Calculated properties

[HSE06] cubic BN (space group #216), Ni_B, charge +1, spin 1, about Cs symmetry, nucleus: N with 3 B at 1.55 to 1.56 Å and 1 Ni at 1.77 Å, 1.77 Å from the atom with the most spin: isotropic hyperfine parameter A_iso of ¹⁴N = 0.90 MHz, ¹⁴N anisotropic hyperfine constant b (A∥ = a + 2b) = -3.40 MHz, ¹⁴N quadrupole coupling constant e²qQ/h = 3.26 MHz, asymmetry parameter η = 0.01, Voronoi spin population of the atom = -0.090 electrons, s-orbital spin population in the atom's PAW sphere = -0.001 electrons
[DD-PBE0 on HSE06 geometries] wurtzite AlN (space group #186), Au_Al, charge +2, spin 1, about C3v symmetry, nucleus: N with 4 Al at 1.91 to 2.13 Å, 3.03 Å from the atom with the most spin: isotropic hyperfine parameter A_iso of ¹⁴N = 0.70 MHz, ¹⁴N anisotropic hyperfine constant b (A∥ = a + 2b) = 0.17 MHz, ¹⁴N quadrupole coupling constant e²qQ/h = 2.47 MHz, Voronoi spin population of the atom = 0.024 electrons